Calculated properties

We ran r2SCAN+rVV10 on the (111) surface of cubic bixbyite In₂O₃, initially clean, following adsorption of 5.1 HF nm⁻² (1.78 nm² cell) (remark: a rebuilt layer, which a real surface needn't reach) and found that its ΔE_vac vs. the unmodified surface (referenced to the potential deep in the slab) is 0.09 eV.
We ran r2SCAN+rVV10 on hydroxylated monoclinic HfO2(-111), with 2.3 terminal OH and 2.3 bridging OH per nm², after replacing 3.1 OH per nm² by Br (1.31 nm² cell) and found that its ΔE_vac vs. the unmodified surface (referenced to the potential deep in the slab) is 0.74 eV.
We ran r2SCAN+rVV10 on amorphous SiO₂ with F (rearranged, 2.8 HF adsorbed per nm²) (1.45 nm² cell) (remark: a rebuilt layer, which a real surface needn't reach; one patch of a glass that a learned potential made) and found that its ΔE_vac vs. the unmodified surface (referenced to the potential deep in the slab) is -0.50 eV.
We ran rev-vdW-DF2//r2SCAN+rVV10 on silicon (111) surface, initially bare with a (2×2) adatom and rest-atom structure, with 3.9 × 10¹⁴ H atoms/cm² adsorbed (1.53 nm² cell) (remark: r2SCAN+rVV10 missed its lab check on level shifts) and found that its ΔE_vac vs. the unmodified surface (referenced to the potential deep in the slab) is -0.33 eV.
When initially bare anatase TiO2(101), after replacing 3.4 O per nm² by 2 Cl each (1.16 nm² cell) is calculated with RPBE//r2SCAN+rVV10, the ΔE_vac vs. the unmodified surface (referenced to the potential deep in the slab) is 1.23 eV.
We ran HSE06//r2SCAN+rVV10 on the otherwise bare (101̄0) surface of β-Si₃N₄ with 9.1 Cl adatoms per nm² (1.32 nm² cell) (remark: a rebuilt layer, which a real surface needn't reach) and found that its ΔE_vac vs. the unmodified surface (referenced to the potential deep in the slab) is -0.01 eV.
We ran RPBE//r2SCAN+rVV10 on initially clean monoclinic ZrO₂(1̄11) with 1.5 × 10¹⁴ O atoms per cm² replaced, each by 2 Br atoms (1.33 nm² cell) and found that its ΔE_vac vs. the unmodified surface (referenced to the potential deep in the slab) is 0.77 eV.
We ran RPBE//r2SCAN+rVV10 on the GaN (0001) face bearing H₂O on one in four first-layer Ga atoms and OH on all the others, once F has displaced 8.6 OH/nm² (1.05 nm² cell) (remark: the polar slab has an unscreened field; the starting surface has a lower form) and found that its ΔE_vac vs. the unmodified surface (referenced to the potential deep in the slab) is 1.66 eV.
We ran HSE06//r2SCAN+rVV10 on a rearranged OH-bearing amorphous InGaZnO₄ slab with 1.7 F atoms per nm² in place of OH (1.16 nm² cell) (remark: one patch of a glass that a learned potential made) and found that its ΔE_vac vs. the unmodified surface (referenced to the potential deep in the slab) is 0.55 eV.
When α-Al₂O₃(0001) bearing 15.3 bridging OH groups per nm², after uptake of 5.8 HCl per nm² (1.37 nm² cell) is calculated with RPBE//r2SCAN+rVV10, the ΔE_vac vs. the unmodified surface (referenced to the potential deep in the slab) is 3.30 eV.
We ran HSE06//r2SCAN+rVV10 on 4H-SiC(0001), with one H on each top Si atom, after adsorbing 2.0 HF per nm² (0.98 nm² cell) (remark: a rebuilt layer, which a real surface needn't reach; on the hexagonally stacked one of this polytype's two terraces; r2SCAN+rVV10 missed its lab check on level shifts) and found that its ΔE_vac vs. the unmodified surface (referenced to the potential deep in the slab) is 0.26 eV.
We ran RPBE//r2SCAN+rVV10 on F-substituted α-MoO₃(010) (initially bare, 3.1 O replaced per nm², 2 F per replaced O) (1.29 nm² cell) (remark: a rebuilt layer, which a real surface needn't reach; the slab may be too thin) and found that its ΔE_vac vs. the unmodified surface (referenced to the potential deep in the slab) is -0.36 eV.
When initially clean Ge(100)-p(2×2) with buckled dimers after adsorption of 9.4 F atoms per nm² (1.28 nm² cell) is calculated with HSE06//r2SCAN+rVV10 (remark: a rebuilt layer, which a real surface needn't reach; r2SCAN+rVV10 missed its lab check on level shifts), the ΔE_vac vs. the unmodified surface (referenced to the potential deep in the slab) is 2.52 eV.
When AlN(10-10), with one F on each top Al and one H on each top N, after adsorbing 4.3 HF per nm² (0.93 nm² cell) is calculated with RPBE//r2SCAN+rVV10 (remark: a rebuilt layer, which a real surface needn't reach), the ΔE_vac vs. the unmodified surface (referenced to the potential deep in the slab) is -0.80 eV.
When initially bare InP(110), after adsorbing 4.1 HCl per nm² (1.47 nm² cell) is calculated with rev-vdW-DF2//r2SCAN+rVV10 (remark: r2SCAN+rVV10 missed its lab check on level shifts), the ΔE_vac vs. the unmodified surface (referenced to the potential deep in the slab) is 1.19 eV.
When HBr-treated ZnO(101̄0) (wurtzite, bare before treatment, 1.5 molecules adsorbed per nm²) (1.34 nm² cell) is calculated with RPBE//r2SCAN+rVV10, the ΔE_vac vs. the unmodified surface (referenced to the potential deep in the slab) is 0.21 eV.
We ran rev-vdW-DF2//r2SCAN+rVV10 on Si0.5Ge0.5(100)-(2×1), with one Cl on each dimer atom, after replacing 6.5 Cl per nm² by F (1.23 nm² cell) (remark: a rebuilt layer, which a real surface needn't reach; one random arrangement of the alloy; r2SCAN+rVV10 missed its lab check on level shifts) and found that its ΔE_vac vs. the unmodified surface (referenced to the potential deep in the slab) is -0.49 eV.
We ran RPBE//r2SCAN+rVV10 on rearranged bare β-Ga₂O₃(010) after hydrogen adsorption to a coverage of 2.9 nm⁻² (1.37 nm² cell) (remark: a rebuilt layer, which a real surface needn't reach) and found that its ΔE_vac vs. the unmodified surface (referenced to the potential deep in the slab) is -0.83 eV.